Computed values

Crystal	Symmetry	Theory	Semilocal electron affinity [eV]	Semilocal ionisation energy [eV]
tetragonal Al2ZnGeN4 (110) surface	No. 121	DFT-r2SCAN	3.01	6.35